* amorphous InGaZnO4 of low density (4.75 g/cm³), In atom (neighbours O at 2.04 and 2.05 Å; nearest metal Zn at 3.19 Å; 2.96 Å from the defect) with the most spin in its sphere at an O vacancy holding one H (charge 0; as H on metal; the missing O was bonded to 2 In and 1 Ga; nearest metals Ga at 1.8 Å, In at 2.0 Å, In at 3.0 Å, Zn at 3.1 Å and In at 3.8 Å): LAK on r2SCAN geometries (remark: a learned potential made the glass; this form is never the stable one in HSE06) net s spin on the atom (in its PAW sphere) 0.206 electrons, net p spin on the atom (in its PAW sphere) 0.102 electrons, net d spin on the atom (in its PAW sphere) -0.005 electrons
* splitting of chemisorbed Al(CH3)ClF into adsorbed Al(CH3)Cl and a fluorine adatom on Al-terminated Al3Ta(110): harmonic transition-state theory on optB88-vdW//rev-vdW-DF2 (remark: the same calculation in rev-vdW-DF2 missed its lab check on barriers) log10 of the forward rate constant in s⁻¹ (200 °C) 5.8, log10 of the forward rate constant in s⁻¹ (300 °C) 7.2, log10 of the forward rate constant in s⁻¹ (400 °C) 8.3, log10 of the backward rate constant in s⁻¹ (300 °C, per site at unit coverages) 13.1, log10 of the reaction probability per collision from the gas (300 °C) 0.0
* bare α-Al2O3(0001), C atom (bonded to 3 H and N; C-N 1.45 Å) of intact adsorbed ZrCp(NMe2)3, coverage 0.73 per nm²: r2SCAN ΔSCF on r2SCAN+rVV10 geometries (remark: its lab check passed, but had no case like this; partly dissociated, with a bond stretched by over 18%; at best metastable, as a reacted form is lower) core-level C 1s binding energy (from the vacuum level of the adsorbate-free surface, calibrated to one measured line) 291.01 eV
* dissociation of adsorbed HI into H* and I* on Ru(0001) at an I precoverage of 5.9 nm⁻², slab area 1.02 × 10⁻¹⁴ cm² per cell: rev-vdW-DF2 (remark: not checked against measurements) reaction energy (each species adsorbed separately) -1.12 eV
* CH3CH2CH2CH(ads) → CH3CH2CH2C(ads) + H(ads) on HfSi(210) (Si termination, b < c < a setting): harmonic transition-state theory on r2SCAN+rVV10//rev-vdW-DF2 (remark: the same calculation in rev-vdW-DF2 missed its lab check on barriers) log10 of the forward rate constant in s⁻¹ (200 °C) 1.9, log10 of the forward rate constant in s⁻¹ (300 °C) 3.9, log10 of the forward rate constant in s⁻¹ (400 °C) 5.3, log10 of the backward rate constant in s⁻¹ (300 °C, per site at unit coverages) 6.5
* germanium-I, substitutional Mg dopant: r2SCAN with HSE06 band edges (remark: an unsure finite-size correction; spin-orbit coupling matters here, and is left out; a charge may not be stable; this method missed its lab check) transition level above valence band (-1/-2) 0.31 eV, transition level below conduction band (-1/-2) 0.45 eV [measured: Ge (Fd-3m): defect level above the valence band 35.85 meV (for Mg, neutral double acceptor, optical absorption and/or photoconductivity)]
* decomposition of surface-bound CH3CH(CH)OH to surface-bound CH3C(CH)OH and hydrogen adatom on Rh(111): RPBE//rev-vdW-DF2 (remark: not checked against measurements) reaction energy (each species adsorbed separately) -0.15 eV
* L12 Al3Lu [Pm-3m], averaged over orientations, single crystal with fully diffuse surfaces: r2SCAN + SOC + a Boltzmann size-effect model (remark: not checked against measurements; its bulk resistivity comes from a calculation that missed its lab check) square-wire resistivity at 295 K (5 nm wide) 32.7 μΩ cm, square-wire resistivity at 295 K (10 nm wide) 19.9 μΩ cm, square-wire resistivity at 295 K (20 nm wide) 13.3 μΩ cm, square-wire resistivity at 295 K (50 nm wide) 9.34 μΩ cm
* wurtzite GaN with Nd on 16.7% of the cation sites, stress-free, one quasi-random Ga40Nd8N48 cell: HSE06 on r2SCAN+rVV10 geometries (remark: this method missed its lab check; 4f levels left out) calculated band gap (counting any defect levels) 2.83 eV
* Lu6Ni2Ga [Immm, no. 71], r²SCAN geometry, a < b < c setting: LAK + Boltzmann transport with a constant mean free path (remark: the same calculation in r2SCAN missed its lab check; a component's sign depends on the scattering that is assumed) ordinary weak-field Hall coefficient at 295 K (negative if electron-like) (field along a) -4.65 ×10⁻¹⁰ m³/C, ordinary weak-field Hall coefficient at 295 K (negative if electron-like) (field along b) 16.2 ×10⁻¹⁰ m³/C, ordinary weak-field Hall coefficient at 295 K (negative if electron-like) (field along c) -0.553 ×10⁻¹⁰ m³/C, ordinary weak-field Hall coefficient at 295 K (negative if electron-like) (averaged over directions) 3.66 ×10⁻¹⁰ m³/C
* a-SiO2 (4.1 Si-CH3/nm²), butanethiol adsorbed, 1.45 nm² of surface per supercell: transition-state theory on ωB97M-V//r2SCAN+rVV10 (remark: not checked against measurements; one patch of a glass that a learned potential made; the slab may have a lower form) Arrhenius activation energy of molecular desorption (250 °C) 0.54 eV, log10 of the rate constant of molecular desorption in s⁻¹ (150 °C) 10.3, log10 of the rate constant of molecular desorption in s⁻¹ (250 °C) 11.6, log10 of the rate constant of molecular desorption in s⁻¹ (350 °C) 12.4, log10 of the rate constant of molecular desorption in s⁻¹ (450 °C) 13.0
* Si28B6P4O75 glass (a borophosphosilicate with Si, B and P in the atomic proportions 14:3:2), reaction B-O + H2 → B-H + H-O of one molecule with one B-O bond, one typical site, bond length 1.35 Å, attacked B bound to 3 O, leaving O bound to 1 B and 1 Si with a bond angle of 149°, in the transition state: r2SCAN+rVV10 (remark: the glass is a bond-switching model; the attacked bond doesn't fully break) imaginary wavenumber with the rest of the glass held still 1281 cm-1, distance from the attacked B to the leaving O 1.57 Å, distance from the attacked B to the molecule's attacking H 1.37 Å, distance from the molecule's attacking H to the transferred H 1.10 Å, distance from the leaving O to the transferred H 1.18 Å
* HI adsorbed on Si(111)-(1×1)-H with monolayer H termination of the top Si atoms, molecularly adsorbed at 0.87 per nm²: ωB97M-V//r2SCAN+rVV10 (remark: not checked against measurements) adsorption energy (negative if bound) -0.15 eV
* OH⁻-induced rupture of the Si–F bond of SiH3-F in aqueous media, 3 additional explicit water molecules, 1 M etchant, associative mechanism: r2SCAN-D4/SMD//B3LYP-D4 (remark: this method missed its lab check; no saddle was found, so a constrained structure stands in for it; in ωB97M-V/SMD it lies below a neighboring minimum, so is no barrier from that side) Gibbs energy of the first transition state relative to the separated reactants (Si-O forms and H transfer, 25 °C) 28.7 kJ/mol
* the aqueous equilibrium [Ru(NH3)3(H2O)3]³⁺ + NH3 ⇌ [Ru(NH3)4(H2O)2]³⁺ + H2O: ωB97M-V/SMD//B3LYP-D4 with 12 explicit outer waters (remark: this method missed its lab check; the method's mean absolute error on like measurements is 1.8 log units) log10 of the binding constant at 25 °C 7.3, standard Gibbs energy of reaction at 25 °C -41.8 kJ/mol
* gaseous CH3CH2CHCH2, partial pressure 10 Pa in 100 Pa of N2: unimolecular rate theory on ωB97M(2)//PBE0-D3(BJ) (remark: the same calculation in ωB97M-V missed its lab check on main-group rates; faster routes may be missing) log10 of an upper bound on the total one-step unimolecular decomposition rate in s⁻¹ (100 °C) -26.3, log10 of an upper bound on the total one-step unimolecular decomposition rate in s⁻¹ (200 °C) -16.8, log10 of an upper bound on the total one-step unimolecular decomposition rate in s⁻¹ (300 °C) -10.7, log10 of an upper bound on the total one-step unimolecular decomposition rate in s⁻¹ (400 °C) -6.3, temperature at which an upper bound on the total one-step unimolecular decomposition rate reaches 0.01 s⁻¹ 545 °C